Q: What does r2SCAN+rVV10//rev-vdW-DF2 give for the (310) facet of tetragonal intermetallic CuAl2 [I4/mcm] (outer planes as cut: Al/Al/Cu2/Al at depths of 0.0/0.1/0.4/0.6 Å, axes: 6.0 × 6.0 × 4.9 Å) (remark: not checked against measurements; in this method the crystal is unstable against its neighbouring phases)?
A: The γ_surf is 1.53 J/m^2.

Task: estimate the r2SCAN+rVV10 result for an M-phase (P21/c) ZrO2 (-101) film with 8 layers of metal ions and vacuum on both sides (under +3% biaxial strain, clean surfaces) (remark: not checked against measurements).
Answer: γ_surf (mean of both faces, relative to the equally strained crystal) 1.48 J/m^2, energy with respect to strain-free monoclinic bulk (P21/c) 503.1 meV per cation, bulk energy difference ΔE (equally strained parent crystal minus unstrained monoclinic P21/c) 69.5 meV per cation and abs. face-to-face vacuum-level offset 0.00 eV

Task: estimate the LDA on r2SCAN+rVV10 geometries result for a freestanding (001)-oriented film of TiO2 in the α-PbO2 structure (Pbcn, 3 cation layers thick) (indexing cell: 4.5 × 5.5 × 4.9 Å, adsorbates: none) (remark: not checked against measurements).
Answer: γ_surf (mean of both faces) 1.56 J/m^2 and abs. face-to-face vacuum-level offset 0.00 eV

Q: What does LDA on r2SCAN+rVV10 geometries give for a free-standing (-201) film of 10 cation layers cut from θ (C2/m) Al2O3 (indexed on a 11.8 × 2.9 × 5.6 Å cell, bare) (remark: not checked against measurements)?
A: The γ_surf (mean of both faces) is 1.46 J/m^2, the energy relative to the bulk α (corundum, R-3c) phase is 314.4 meV per cation, the energy of the crystal that it was cut from relative to the bulk α (corundum, R-3c) phase is 127.8 meV per cation and the abs. face-to-face vacuum-level offset is 0.00 eV.

Q: What does r2SCAN+rVV10//rev-vdW-DF2 give for the (100) facet of tetragonal molybdenum silicide (Mo5Si3) [I4/mcm] (outer planes as cut: Mo2/Si2/Mo2/Mo2 at depths of 0.0/0.9/1.4/1.9 Å, axes: 9.7 × 9.7 × 4.9 Å) (remark: not checked against measurements)?
A: The γ_surf (at mid-range chemical potentials) is 3.44 J/m^2.

Q: What does LDA on r2SCAN+rVV10 geometries give for a (100)-cut slab of B1-AlN (Fm-3m) with 8 cationic layers and vacuum on both sides (pristine surface) (remark: not checked against measurements)?
A: The γ_surf (mean of both faces) is 1.71 J/m^2, the excess energy over wurtzite bulk (P63mc) is 404.5 meV per cation, the energy of the crystal that it was cut from relative to the bulk wurtzite (P63mc) phase is 188.1 meV per cation and the abs. face-to-face vacuum-level offset is 0.00 eV.

Q: What does one-shot HSE06 on r2SCAN+rVV10 orbitals and geometries give for an antipolar o-Hf0.5Zr0.5O2 (100) film (Pbca, freestanding, 6 cation layers thick) ((hkl) in the 10.0 × 5.2 × 5.1 Å cell setting, Hf/Zr ordered in alternate planes, in-plane ε_xx = ε_yy = -3%, no adsorbates) (remark: not checked against measurements; it may have no barrier to the lower form; only metastable)?
A: The γ_surf (mean of both faces, relative to the equally strained crystal) is 1.81 J/m^2 and the energy with respect to strain-free monoclinic bulk (P21/c) is 605.8 meV per cation.

Q: What does one-shot HSE06 on r2SCAN+rVV10 orbitals and geometries give for a free-standing (101) film of 6 cation layers cut from rutile (P42/mnm) SnO2 (with 1 × (O replaced by 2 F) on each face per 27 Å² cell) (remark: not checked against measurements)?
A: The γ_surf (mean of both faces, relative to the crystal and free HF and H2O at 0 K) is 0.62 J/m^2, the energy relative to the bulk rutile (P42/mnm) phase and free HF and H2O at 0 K is 174.2 meV per cation, the ΔE per O → 2 F exchange vs. the bare slab (HF in, H2O out, negative if favorable) is -1.738 eV and the ionisation potential shift relative to the clean slab (measured from the bulk valence band maximum, averaged over the two faces) is 1.32 eV.

Task: estimate the LDA on r2SCAN+rVV10 geometries result for an M-phase (P21/c) HfO2 (110) film with 12 layers of metal ions and vacuum on both sides (pristine surface) (remark: not checked against measurements).
Answer: γ_surf (mean of both faces) 1.72 J/m^2, ΔE vs. bulk monoclinic (P21/c) 339.4 meV per cation and abs. face-to-face vacuum-level offset 0.00 eV

Task: estimate the LDA on r2SCAN+rVV10 geometries result for a (010)-oriented freestanding β-Ga2O3 (C2/m) film 10 cation layers thick (Miller indices referred to a 12.2 × 3.0 × 5.8 Å cell, NH substituted for O, 3 per 69 Å² surface cell on each side) (remark: not checked against measurements).
Answer: γ_surf (mean of both faces, relative to the crystal and free NH3 and H2O at 0 K) 1.86 J/m^2, energy relative to the bulk β (C2/m) phase and free NH3 and H2O at 0 K 401.2 meV per cation and total-energy change per substitution of NH for O on the bare film, with uptake of NH3 and release of H2O (negative when energetically favoured) 0.347 eV

Task: estimate the RPBE on rescaled PBEsol geometries result for the (501) facet of cubic intermetallic NiAl [Pm-3m] (unreconstructed, vicinal to Al-terminated (100), most stable step-edge termination (PBEsol, mid-range chemical potentials), lowest-coordinated atom 8-fold Al, deficit of 0.5 Al atoms per period relative to bulk plus terraces) (remark: not checked against measurements).
Answer: γ_surf (chemical potentials midway between the pure elements' limits) 1.82 J/m^2

Q: What does PBEsol give for the (01-19) surface of Ti [P63/mmc] (unreconstructed, vicinal to (0001)) (remark: not checked against measurements)?
A: The γ_surf is 2.23 J/m^2.
In experiments on Ti (phase not stated), the mean surface energy is 1.69 J/m² (at melting point).

Q: What does r2SCAN+rVV10//rev-vdW-DF2 give for the (201) facet of cubic intermetallic PdAl [P213] (outer planes as cut: Pd/Al/Al/Al at depths of 0.0/0.2/0.5/0.9 Å) (remark: not checked against measurements)?
A: The γ_surf (at mid-range chemical potentials) is 2.12 J/m^2.

Q: What does r2SCAN on r2SCAN+rVV10 geometries give for a free-standing (100) film of 6 cation layers cut from body-centred tetragonal (P42/mnm) GaN (indexed on a 5.5 × 5.5 × 3.2 Å cell, 2×1 cell, with 2 HF taken up on each face per 35 Å² cell) (remark: not checked against measurements)?
A: The γ_surf (mean of both faces, relative to the crystal and free HF at 0 K) is -0.76 J/m^2, the energy above the bulk hexagonal wurtzite phase (P63mc) plus free HF at 0 K is -24.1 meV per cation, the energy of the crystal that it was cut from relative to the bulk wurtzite (P63mc) phase is 112.8 meV per cation and the adsorption energy per HF relative to the bare film (negative if favorable) is -2.231 eV.

Task: estimate the r2SCAN+rVV10//rev-vdW-DF2 result for the (111) surface of Rh2Si [Pnma] (outer planes as cut: Rh/Si/Si/Rh at depths of 0.0/0.1/0.3/0.9 Å, axes: 5.5 × 3.9 × 7.4 Å) (remark: not checked against measurements).
Answer: γ_surf 2.61 J/m^2

Q: What does rev-vdW-DF2 give for the (100) surface of CuAl [C2/m] (outer planes as cut: Al/Cu/Cu/Al at depths of 0.0/0.9/1.0/1.9 Å, axes: 12.1 × 4.1 × 6.9 Å) (remark: not checked against measurements)?
A: The γ_surf is 1.71 J/m^2.